With r2SCAN meta-GGA, we obtain for Nb2MnB2 (P4/mbm) an enthalpy of formation of -0.64 eV/atom.